First-principles data

Task: estimate the ωB97M-V/SMD//B3LYP-D4 result for SiF2(CH3)(OSiH3) + H3PO4 → SiF2(CH3)(OP(O)(OH)2) + SiH3(OH) in water (1 molar in pure water, molecules treated as undissociated, explicit solvent omitted) (remark: checked against only a few measurements).
Answer: reaction Gibbs energy ΔrG at 25 °C 17.7 kJ mol⁻¹ and ΔE_rxn (electronic) 15.2 kJ mol⁻¹

Q: What does ωB97M-V/SMD//B3LYP-D4 give for the aqueous-phase reaction between H2O and Si(OH)(GeH3)2(SiH3) forming Si(OH)2(GeH3)(SiH3) and GeH4 (1 molar in pure water, molecules treated as undissociated, explicit solvent omitted) (remark: checked against only a few measurements)?
A: The reaction Gibbs energy ΔrG at 25 °C is -85.2 kJ mol⁻¹ and the ΔE_rxn (electronic) is -67.2 kJ mol⁻¹.

Task: estimate the ωB97M-V/C-PCM//B3LYP-D4 result for the aqueous reaction Si(NH2)3(NHSiH3) + H2O2 → NH3 + Si(NH2)2(OOH)(NHSiH3) (undissociated molecules at 1 mol/L in pure water, no explicit solvent) (remark: checked against only a few measurements).
Answer: reaction Gibbs energy ΔrG at 25 °C -40.2 kJ mol⁻¹

Q: What does PBE0-D3(BJ)/SMD//B3LYP-D4 give for the aqueous reaction H2O2 + Si(OH)(GeH3)2(SiH3) → H2O + Si(OH)(GeH3)(SiH3)(OGeH3) (undissociated molecules at 1 mol/L in pure water, no explicit solvent) (remark: checked against only a few measurements)?
A: The reaction Gibbs energy ΔrG at 25 °C is -422.3 kJ mol⁻¹.

Task: estimate the DLPNO-CCSD(T)/CBS//B3LYP-D4 plus ωB97M-V/SMD solvation result for the conversion of H2O + Sn(OH)(CH3)2(OSn(OH)2(CH3)) to Sn(OH)2(CH3)2 + Sn(OH)3(CH3) in water (1 molar in pure water, molecules treated as undissociated, explicit solvent omitted) (remark: checked against only a few measurements).
Answer: reaction Gibbs energy ΔrG at 25 °C -1.6 kJ mol⁻¹

Task: estimate the ωB97M-V/C-PCM//B3LYP-D4 result for the aqueous-phase reaction between HF and Sn(OH)3(NHSnF3) forming SnF4 and Sn(OH)3(NH2) (1 molar in pure water, molecules treated as undissociated, explicit solvent omitted) (remark: checked against only a few measurements).
Answer: reaction Gibbs energy ΔrG at 25 °C -3.3 kJ mol⁻¹

Q: What does DLPNO-CCSD(T)/CBS//B3LYP-D4 plus ωB97M-V/SMD solvation give for the forward reaction of the aqueous equilibrium S(O)2(OH)(OOH) + [SiH2(OH)(BH3)]⁻ ⇌ H2SO4 + [SiH2(OH)(OBH3)]⁻ (1 molar in pure water, molecules treated as undissociated, explicit solvent omitted) (remark: checked against only a few measurements)?
A: The reaction Gibbs energy ΔrG at 25 °C is -508.9 kJ mol⁻¹.

Task: estimate the ωB97M-V/SMD//B3LYP-D4 result for the conversion of NH3 + Ta(O)(OH)2(OTa(O)(OH)2) to Ta(O)(OH)2(NH2) + Ta(O)(OH)3 in water (1 molar in pure water, molecules treated as undissociated, explicit solvent omitted) (remark: checked against only a few measurements).
Answer: reaction Gibbs energy ΔrG at 25 °C 57.2 kJ mol⁻¹ and ΔE_rxn (electronic) 70.8 kJ mol⁻¹

Task: estimate the r2SCAN-D4/SMD//B3LYP-D4 result for the aqueous reaction H2O2 + H10O7Si5 (SMILES O[Si]1(O)O[SiH2]O[SiH2]O[SiH2]O[SiH2]O1) → Si(OH)2(OOH)(OSiH2OSiH2OSiH2OSiH2OH) (1 molar in pure water, molecules treated as undissociated, explicit solvent omitted) (remark: checked against only a few measurements).
Answer: reaction Gibbs energy ΔrG at 25 °C 42.8 kJ mol⁻¹

Q: What does LC-ωPBE-D3(BJ)/SMD//B3LYP-D4 give for the aqueous-phase reaction between HOCl and Ge(OH)3(GeH3) forming HCl and Ge(OH)3(OGeH3) (1 molar in pure water, molecules treated as undissociated, explicit solvent omitted) (remark: checked against only a few measurements)?
A: The reaction Gibbs energy ΔrG at 25 °C is -284.2 kJ mol⁻¹.

Q: What does ωB97M-V/C-PCM//B3LYP-D4 give for the conversion of H2O + SiF3(OAl(OH)2(H2O)) to SiF3(OH) + Al(OH)3(H2O) in water (1 molar in pure water, molecules treated as undissociated, explicit solvent omitted) (remark: checked against only a few measurements)?
A: The reaction Gibbs energy ΔrG at 25 °C is 28.3 kJ mol⁻¹.

Task: estimate the LC-ωPBE-D3(BJ)/SMD//B3LYP-D4 result for the aqueous reaction HOCl + SiH2(OH)(SiH3) → HCl + SiH2(OH)(OSiH3) (undissociated molecules at 1 mol/L in pure water, no explicit solvent) (remark: checked against only a few measurements).
Answer: reaction Gibbs energy ΔrG at 25 °C -444.0 kJ mol⁻¹

Q: What does r2SCAN-D4/SMD//B3LYP-D4 give for the aqueous reaction S(O)2(OH)(OOH) + SiH2(OH)(SbH2) → H2SO4 + SiH2(OH)(OSbH2) (undissociated molecules at 1 mol/L in pure water, no explicit solvent) (remark: checked against only a few measurements)?
A: The reaction Gibbs energy ΔrG at 25 °C is -428.9 kJ mol⁻¹.

Q: What does ωB97M-V/SMD//B3LYP-D4 give for the aqueous reaction HOCl + H16Si10 (SMILES [SiH2]1[SiH]2[SiH2][SiH]3[SiH2][SiH]1[SiH2][SiH]([SiH2]2)[SiH2]3) → HCl + H16OSi10 (SMILES O[Si]12[SiH2][SiH]3[SiH2][SiH]([SiH2][SiH]([SiH2]3)[SiH2]1)[SiH2]2) (1 molar in pure water, molecules treated as undissociated, explicit solvent omitted) (remark: checked against only a few measurements)?
A: The reaction Gibbs energy ΔrG at 25 °C is -310.1 kJ mol⁻¹ and the ΔE_rxn (electronic) is -317.0 kJ mol⁻¹.

Q: What does DLPNO-CCSD(T)/CBS//B3LYP-D4 plus ωB97M-V/SMD solvation give for the aqueous-phase reaction between CH3C(O)OOH and SiH2(OH)(GeH3) forming CH3COOH and SiH(OH)2(GeH3) (1 molar in pure water, molecules treated as undissociated, explicit solvent omitted) (remark: checked against only a few measurements)?
A: The reaction Gibbs energy ΔrG at 25 °C is -449.9 kJ mol⁻¹.

Q: What does LC-ωPBE-D3(BJ)/SMD//B3LYP-D4 give for the aqueous process that converts HCl + Sc(OH)2(NHScF2(H2O))(H2O) to Sc(OH)2(NH2)(H2O) + ScF2Cl(H2O) (1 molar in pure water, molecules treated as undissociated, explicit solvent omitted) (remark: checked against only a few measurements)?
A: The reaction Gibbs energy ΔrG at 25 °C is -103.9 kJ mol⁻¹.